When an iron atom occupying a zirconium lattice site in monoclinic zirconium(IV) oxide (P21/c, No. 14) (charge -1, spin 5/2, about C1 symmetry, nucleus: Zr with 7 O at 2.03 to 2.31 Å, 3.83 Å from the atom with the most spin) is calculated with HSE06 hybrid DFT (remark: hardly checked against measurements for such a metal; the isotropic part is numerically unsure by about 3 MHz; the isotropic part lacks core polarization), the ⁹¹Zr hyperfine interaction tensor eigenvalue closest to zero is -3.04 MHz, the zirconium-91 principal hyperfine coupling (intermediate in magnitude) is -3.06 MHz and the ⁹¹Zr principal hyperfine coupling constant of largest magnitude is -4.33 MHz. When an N atom (in a molecule with no bond to the surface; bonded to 2 C and Si; accepting an H bond from O) of intact adsorbed trimethyl(pyrrolidino)silane on α-cristobalite SiO2(101) with 4.9 single silanols per nm² (coverage 0.61 per nm²) is calculated with r2SCAN+rVV10, the nitrogen–carbon bond length is 1.49 Å, the nitrogen–silicon bond length is 1.77 Å, the accepted H-bond length (H···acceptor, O donor) is 1.52 Å and the vertical distance above the highest heavy atom of the adsorbate-free surface is 2.0 Å. We ran transition-state theory on r2SCAN+rVV10 on the reaction H* + H* → H2(g) (recombinative desorption) at neighbouring atoms of two dimers in one row (Si-H and Si-H) on otherwise clean Si0.75Ge0.25(001)-2×1 (2.41 nm² cell) (remark: this method missed its lab check on barriers; one random arrangement of the alloy) and found that its common logarithm of the reaction rate constant over the barrier (s⁻¹) at T = 400 °C is -1.2, its common logarithm of the reaction rate constant over the barrier (s⁻¹) at T = 600 °C is 2.1, its common logarithm of the reaction rate constant over the barrier (s⁻¹) at T = 800 °C is 4.2 and its common logarithm of the reaction rate constant over the barrier (s⁻¹) at T = 1000 °C is 5.7. When the reaction ZrCp(NMe2)3 → ZrC11H23N3* (in which the surface's N-Si bond parts; ZrCp(NMe2)3 = (cyclopentadienyl)tris(dimethylamido)zirconium) on amorphous Si3N4 with 4.3 NH2 and 4.3 NH per 100 Å² of surface (1.16 nm² supercell) is calculated with HSE06-D3(BJ)//r2SCAN+rVV10 (remark: not checked against measurements; its edge-sharing tetrahedra may be unusually reactive; one patch of a glass that a learned potential made; other bonds change too; the slab has a lower form), the reaction energy to the adsorbed products relative to the separated reactants (annealed surface) is -1.56 eV. We ran scalar-relativistic MP2 on a free pair of neutral phosphorus and argon atoms (lowest state found, referenced to the free atoms) (remark: not checked against measurements) and found that its E_int at R = 2.8 Å is 0.342 eV, its E_int at R = 3 Å is 0.165 eV, its E_int at R = 3.25 Å is 0.056 eV and its E_int at R = 3.5 Å is 0.010 eV. When the gas-phase reaction Pd(OAc)2 → Pd(OAc) + OAc is calculated with a collision-limit estimate on r2SCAN-D4//PBE0-D3(BJ) (remark: not checked against measurements), the upper limit of log10 k∞ (k∞ in s⁻¹) at 200 °C is -17.0, the upper limit of log10 k∞ (k∞ in s⁻¹) at 300 °C is -10.4 and the upper limit of log10 k∞ (k∞ in s⁻¹) at 400 °C is -5.7. We ran r2SCAN+rVV10 on initially bare Ni(111), after adsorbing 4.8 S per nm² (0.62 nm² cell) (remark: this method missed its lab check on level shifts) and found that its E_vac − E_F is 5.47 eV and its ΔΦ relative to the unmodified surface is 0.53 eV. When the second intermediate in the aqueous cleavage of the Si-N bond of Si(NH2)F2-NH2 (a cluster model of silicon nitride) by F⁻ (3 further explicit waters, etchant at 1 mol/L, associative path; at this point: adduct) is calculated with ωB97M-V/SMD//B3LYP-D4, the Wiberg bond order (WBO) of the silicon–nitrogen bond to the leaving group is 0.72, the IAO-derived charge of the silicon center is 1.88 e, the IAO charge q(N) of the leaving atom is -1.01 e and the Wiberg bond order (WBO) of the new silicon–oxygen bond is 0.69. When 2H-MoTe2 (P63/mmc) with Ta on 12.5% of the Mo sites (1.6×10²¹ cm⁻³) (bulk layered crystal, periodic array of neutral dopants, at the undoped r2SCAN+rVV10 lattice, no spin-orbit coupling) is calculated with HSE06 on r2SCAN+rVV10 geometries (remark: this method missed its lab check; the sampled k-points may miss some valleys), the conductivity effective mass of the undoped host with an equal hole concentration in jellium is 1.23 mₑ and the unscreened free-carrier plasma energy of the dopant-free host under p-type jellium doping to the same carrier concentration is 1.35 eV. We ran HSE06 ΔSCF on r2SCAN geometries on an O atom (neighbours Zn at 1.88 Å (which has 3 O), Zn at 1.93 Å (4 O), In at 2.01 Å (4 O); 3.39 Å from the defect) at an O vacancy (charge +2; the missing O was bonded to 2 In and 1 Zn; nearest metals Zn at 2.8 Å, In at 2.9 Å, Zn at 3.2 Å, In at 3.3 Å and Ga at 3.6 Å) in amorphous InGaZnO4 of low density (5.53 g/cm³) (remark: not checked against measurements; a learned potential made the glass; without the cell's charged background, about 0.2 eV higher per unit of positive charge) and found that its ΔE_B(O 1s) with respect to the pristine-film O average is -0.08 eV. When polar orthorhombic (Pca21) HfO2 with Ce on 12.5% of the cation sites (stress-free, one quasi-random Hf28Ce4O64 cell) is calculated with r2SCAN meta-GGA (remark: not checked against measurements), the mean optical dielectric constant is 5.01. We ran HISS on one N atom replacing one O atom in amorphous In-Ga-Zn oxide (In:Ga:Zn atomic ratio 4:2:3) (O site originally coordinated by Zn (2.08 Å) and three In (2.11, 2.18 and 2.21 Å)) (remark: a learned potential made the glass; not checked against measurements, and a related check on crystals missed; one site in one model) and found that its reaction energy ΔE for V_O (charge 0) + ½N2 → filled site (charge -1) with E_F at the conduction band minimum (negative if favourable) is 0.03 eV and its reaction energy ΔE for V_O (charge +2) + ½N2 → filled site (charge -1) with E_F at the conduction band minimum (negative if favourable) is -0.33 eV. When the gas-phase dissociative electron attachment e⁻ + CHF2CF2CH2F → CHF2CF2CHF⁻ (as loosely held pieces) + H (parent molecule: 1,1,2,2,3-pentafluoropropane) is calculated with r2SCAN-D4//ωB97X-D3(BJ) (remark: not checked against measurements), the reaction threshold energy from thermochemistry at 0 K is 1.73 eV. When CH on B/Rh(111) at an B precoverage of 23.8 atoms/nm² (surface cell area 1.01 nm²) is calculated with rev-vdW-DF2 (remark: the surface itself rearranges; the layer rearranges into a lower form than its reference), the q_ads (Bader) is -1.61 e, the work function change upon adsorption, ΔΦ is -0.32 eV and the highest-frequency harmonic mode of the adsorbate is 3045 cm^-1. We ran HSE06 on r2SCAN geometries on an O atom (bonded to 3 In; 3.99 Å from the defect) at an O vacancy (charge +2; the missing O was bonded to 4 In; nearest metals In at 2.0 Å, In at 2.2 Å, In at 2.3 Å, In at 3.0 Å and Ga at 3.2 Å) in amorphous In-Ga oxide (In:Ga = 3:1) (remark: such values missed their lab check; a learned potential made the glass) and found that its C_Q(¹⁷O) is 4.23 MHz. We ran r2SCAN+rVV10 on a substrate-free film of 3 cation layers cut parallel to (0001) from a wurtzite-type AlN crystal (P63mc) (2×2 lateral supercell (A = 33 Å²), F⁻ anions added on the positive polar face and H⁺ cations on the negative one, 3 per face) (remark: not checked against measurements) and found that its percent change in the distance between cation planes 1 and 2 with respect to the bulk (counting from the positively polarized surface) is 0.3 % and its percent change in the distance between cation planes 2 and 3 with respect to the bulk (counting from the positively polarized surface) is 0.4 %.